| Compound | Case | Method | Remark | Intrinsic E$_c$ from the steepest slope of the path (forward) [MV/cm] | Intrinsic coercive field for backward switching, from the steepest slope of the energy path [MV/cm] |
|---|---|---|---|---|---|
| polar orthorhombic (Pca21) ZrO2 with Lu on 6.25% of the cation sites and compensating vacancies on 1.56% of the O sites | (001) film at -2% biaxial strain, one quasi-random Zr30Lu2O63 cell, uniform polarization reversal with oxygen crossing the cation planes, through Pbcm | r2SCAN+rVV10 | this method missed its lab check; real films switch at far lower fields | 17.4 | 16.6 |
| polar orthorhombic (Pca21) ZrO2 with Al on 6.25% of the cation sites and Cl on 3.12% of the anion sites | stress-free, one quasi-random Zr30Al2O62Cl2 cell, uniform polarization reversal with oxygen crossing the cation planes, through Pbcm | GGA-PBEsol | the same calculation in r2SCAN+rVV10 missed its lab check; real films switch at far lower fields | 16.0 | 16.0 |
| polar Pca2₁ phase of Hf$_{0.5}$Zr$_{0.5}$O$_2$ with 6.25 cat.% Zn and 6.25 cat.% W | zero stress, one Hf$_{14}$Zr$_{14}$Zn$_2$W$_2$O$_{64}$ SQS supercell, coherent switching, oxygen moving across the cation planes, Pbcm pathway | r2SCAN meta-GGA | the same calculation in r2SCAN+rVV10 missed its lab check; real films switch at far lower fields | 15.9 | 14.7 |
| polar Pca2₁ ZrO$_2$ containing Er on 6.25% of cation sites together with compensating O-site vacancies on 1.56% of O sites | (111) thin film, in-plane biaxial strain 0%, one Zr$_{30}$Er$_2$O$_{63}$ quasirandom supercell, homogeneous ferroelectric switching along the polar/spacer layer-exchange path | GGA-PBEsol | the same calculation in r2SCAN+rVV10 missed its lab check; real films switch at far lower fields | 7.8 | 5.9 |
| polar Pca2₁ phase of HfO$_2$ with 3.12 cat.% Ca and 3.12 cat.% Mo | zero stress, one Hf$_{30}$CaMoO$_{64}$ SQS supercell, coherent switching, oxygen moving across the cation planes, Pbcm pathway | DFT-LDA | the same calculation in r2SCAN+rVV10 missed its lab check; real films switch at far lower fields | 19.6 | 21.4 |
| Mg/V co-substituted wurtzite AlN with cation-site fractions of 25% Mg and 12.5% V | zero external stress, single Al$_{30}$Mg$_{12}$V$_6$N$_{48}$ SQS cell, concerted ferroelectric switching via layered hexagonal geometry | GGA-PBEsol | the same calculation in r2SCAN+rVV10 missed its lab check; real films switch at far lower fields | 12.4 | 12.5 |
| polar Pca2₁ HfO$_2$ containing La on 6.25% of cation sites together with compensating O-site vacancies on 1.56% of O sites | ε = -1% (biaxial), (111) film, Hf$_{30}$La$_2$O$_{63}$ SQS supercell, uniform P reversal, oxygen moving across the cation planes via a Pbcm structure | DFT-LDA | the same calculation in r2SCAN+rVV10 missed its lab check; real films switch at far lower fields | 18.1 | 17.5 |
| Li/Ti co-substituted wurtzite GaN with cation-site fractions of 4.17% Li and 8.33% Ti | zero external stress, single Ga$_{42}$Ti$_4$Li$_2$N$_{48}$ SQS cell, concerted ferroelectric switching via layered hexagonal geometry | DFT-LDA | the same calculation in r2SCAN+rVV10 missed its lab check; real films switch at far lower fields | 34.0 | 33.3 |
| polar orthorhombic (Pca21) Hf0.5Zr0.5O2 with Gd on 12.5% of the cation sites and F on 6.25% of the anion sites | stress-free, one quasi-random Hf14Zr14Gd4O60F4 cell, uniform polarization reversal with the polar and spacer layers swapping roles | r2SCAN meta-GGA | the same calculation in r2SCAN+rVV10 missed its lab check; real films switch at far lower fields | 13.8 | 6.8 |
| wurtzite GaN with Sr on 25% of the cation sites and Hf on 25% of the cation sites | stress-free, one quasi-random Ga24Sr12Hf12N48 cell, uniform polarization reversal through the layered hexagonal structure | GGA-PBEsol | the same calculation in r2SCAN+rVV10 missed its lab check; real films switch at far lower fields | 26.0 | 19.9 |
| wurtzite GaN with P on 4.17% of the anion sites | stress-free, Ga48P2N46 cell, uniform polarization reversal through the layered hexagonal structure | GGA-PBEsol | the same calculation in r2SCAN+rVV10 missed its lab check; real films switch at far lower fields | 37.7 | 37.8 |
| polar Pca2₁ HfO$_2$ containing Sc on 6.25% of cation sites together with compensating O-site vacancies on 1.56% of O sites | ε = 0% (biaxial), (111) film, Hf$_{30}$Sc$_2$O$_{63}$ SQS supercell, uniform P reversal, oxygen moving across the cation planes via a Pbcm structure | r2SCAN meta-GGA | the same calculation in r2SCAN+rVV10 missed its lab check; real films switch at far lower fields | 19.2 | 19.0 |
| polar Pca2₁ phase of HfO$_2$ with 6.25 cat.% Y and 6.25 cat.% Nb | ε = 0% (biaxial), (001) film, Hf$_{28}$Y$_2$Nb$_2$O$_{64}$ SQS supercell, uniform P reversal, oxygen moving across the cation planes via a Pbcm structure | r2SCAN+rVV10 | this method missed its lab check; real films switch at far lower fields | 17.4 | 17.3 |
| polar Pca2₁ phase of Hf$_{0.5}$Zr$_{0.5}$O$_2$ with 6.25 cat.% Al and 3.12 cat.% W | no applied stress, Zr$_{15}$Hf$_{14}$Al$_2$WO$_{64}$ quasirandom supercell (one configuration), homogeneous reversal via polar-spacer layer interchange | GGA-PBEsol | the same calculation in r2SCAN+rVV10 missed its lab check; another path to the same state is lower; real films switch at far lower fields | 9.8 | 9.5 |
| Lu-doped wurtzite GaN with Lu on 33.3% of cation sites | ε = 0% (biaxial), (0001) film, Ga$_{32}$Lu$_{16}$N$_{48}$ SQS supercell, collective wurtzite-to-wurtzite inversion via the layered-hexagonal geometry | r2SCAN+rVV10 | this method missed its lab check; real films switch at far lower fields | 28.2 | 28.2 |
| Zn/Zr co-substituted wurtzite AlN with cation-site fractions of 16.7% Zn and 16.7% Zr | ε = -1% (biaxial), (0001) film, Al$_{32}$Zn$_8$Zr$_8$N$_{48}$ SQS supercell, collective wurtzite-to-wurtzite inversion via the layered-hexagonal geometry | r2SCAN+rVV10 | this method missed its lab check; real films switch at far lower fields | 31.8 | 31.8 |
| polar Pca2₁ phase of HfO$_2$ with 3.12 cat.% Sc and 3.12 cat.% V | no applied stress, Hf$_{30}$ScVO$_{64}$ quasirandom supercell (one configuration), homogeneous reversal via polar-spacer layer interchange | r2SCAN+rVV10 | this method missed its lab check; another path to the same state is lower; real films switch at far lower fields | 14.5 | 14.8 |
| In-doped wurtzite GaN with In on 8.33% of cation sites | ε = +1% (biaxial), (0001) film, Ga$_{44}$In$_4$N$_{48}$ SQS supercell, collective wurtzite-to-wurtzite inversion via the layered-hexagonal geometry | r2SCAN+rVV10 | this method missed its lab check; real films switch at far lower fields | 41.6 | 41.6 |
| polar orthorhombic (Pca21) Hf0.5Zr0.5O2 with Gd on 6.25% of the cation sites and compensating vacancies on 1.56% of the O sites | (001) film at +2% biaxial strain, one quasi-random Hf15Zr15Gd2O63 cell, uniform polarization reversal with oxygen crossing the cation planes, through Pbcm | GGA-PBEsol | the same calculation in r2SCAN+rVV10 missed its lab check; real films switch at far lower fields | 16.2 | 15.7 |
| polar orthorhombic (Pca21) HfO2 with Al on 6.25% of the cation sites and W on 3.12% of the cation sites | stress-free, one quasi-random Hf29Al2WO64 cell, uniform polarization reversal with oxygen crossing the cation planes, through Pbcm | GGA-PBEsol | the same calculation in r2SCAN+rVV10 missed its lab check; real films switch at far lower fields | 17.0 | 15.5 |
| polar Pca2₁ phase of HfO$_2$ with 3.12 cat.% Al and 3.12 cat.% V | unstressed, one Hf$_{30}$AlVO$_{64}$ SQS, uniform polarization inversion, polar → tetragonal → reversed polar | r2SCAN+rVV10 | this method missed its lab check; the tetragonal structure is distorted; real films switch at far lower fields | 12.7 | 14.0 |
| In-doped wurtzite GaN with In on 16.7% of cation sites | ε = -1% (biaxial), (0001) film, Ga$_{40}$In$_8$N$_{48}$ SQS supercell, collective wurtzite-to-wurtzite inversion via the layered-hexagonal geometry | DFT-LDA | the same calculation in r2SCAN+rVV10 missed its lab check; real films switch at far lower fields | 48.8 | 49.0 |
| polar Pca2₁ Hf$_{0.5}$Zr$_{0.5}$O$_2$ containing Sr on 3.12% of cation sites together with compensating O-site vacancies on 1.56% of O sites | biaxially strained (-1%) (001) film, single Zr$_{16}$Hf$_{15}$SrO$_{63}$ SQS, coherent polarization reversal through the tetragonal structure | r2SCAN meta-GGA | the same calculation in r2SCAN+rVV10 missed its lab check; real films switch at far lower fields | 12.9 | 10.2 |
| polar Pca2₁ phase of Hf$_{0.5}$Zr$_{0.5}$O$_2$ with 6.25 cat.% Al and 6.25 cat.% Ta | (001) thin film, in-plane biaxial strain -2%, one Hf$_{14}$Zr$_{14}$Al$_2$Ta$_2$O$_{64}$ quasirandom supercell, homogeneous ferroelectric switching along the polar/spacer layer-exchange path | DFT-LDA | the same calculation in r2SCAN+rVV10 missed its lab check; real films switch at far lower fields | 14.4 | 12.6 |
| polar Pca2₁ HfO$_2$ containing Y on 12.5% of cation sites together with compensating O-site vacancies on 3.12% of O sites | (111) thin film, in-plane biaxial strain +2%, one Hf$_{28}$Y$_4$O$_{62}$ quasirandom supercell, homogeneous ferroelectric switching along the polar/spacer layer-exchange path | r2SCAN+rVV10 | this method missed its lab check; real films switch at far lower fields | 4.0 | 1.0 |
| polar orthorhombic (Pca21) ZrO$_2$ | +3% biaxially strained (101) film, homogeneous polarization reversal by polar/spacer layer interchange | r2SCAN+rVV10 | this method missed its lab check; real films switch at far lower fields | 3.7 | 3.6 |
| Mg/Sn co-substituted wurtzite AlN with cation-site fractions of 16.7% Mg and 16.7% Sn | zero external stress, single Al$_{32}$Mg$_8$Sn$_8$N$_{48}$ SQS cell, concerted ferroelectric switching via layered hexagonal geometry | r2SCAN+rVV10 | this method missed its lab check; real films switch at far lower fields | 27.2 | 26.1 |
| polar Pca2₁ phase of ZrO$_2$ with 3.12 cat.% Si and 3.12 cat.% Ce | no applied stress, Zr$_{30}$SiCeO$_{64}$ quasirandom supercell (one configuration), homogeneous reversal via polar-spacer layer interchange | DFT-LDA | the same calculation in r2SCAN+rVV10 missed its lab check; real films switch at far lower fields | 7.4 | 8.1 |
| polar Pca2₁ Hf$_{0.75}$Zr$_{0.25}$O$_2$ containing Sr on 3.12% of cation sites together with compensating O-site vacancies on 1.56% of O sites | zero stress, one Hf$_{23}$Zr$_8$SrO$_{63}$ SQS supercell, coherent switching, oxygen moving across the cation planes, Pbcm pathway | GGA-PBEsol | the same calculation in r2SCAN+rVV10 missed its lab check; real films switch at far lower fields | 17.7 | 17.7 |
| polar Pca2₁ phase of ZrO$_2$ with 3.12 cat.% Si and 3.12 cat.% Sn | unstressed, one Zr$_{30}$SiSnO$_{64}$ SQS, uniform polarization inversion, polar → tetragonal → reversed polar | r2SCAN meta-GGA | the same calculation in r2SCAN+rVV10 missed its lab check; real films switch at far lower fields | 7.5 | 5.1 |
| polar Pca2₁ phase of ZrO$_2$ with 3.12 cat.% Si and 3.12 cat.% Ti | zero stress, one Zr$_{30}$SiTiO$_{64}$ SQS supercell, coherent switching, oxygen moving across the cation planes, Pbcm pathway | GGA-PBEsol | the same calculation in r2SCAN+rVV10 missed its lab check; the polar phase is strongly distorted; real films switch at far lower fields | 26.0 | 13.6 |
| wurtzite Al$_{0.75}$Sc$_{0.25}$N co-doped with Ca on 2.08% of cation sites and O on 2.08% of anion sites | zero external stress, single Al$_{35}$Sc$_{12}$CaN$_{47}$O SQS cell, concerted ferroelectric switching via layered hexagonal geometry | r2SCAN meta-GGA | the same calculation in r2SCAN+rVV10 missed its lab check; real films switch at far lower fields | 18.7 | 18.3 |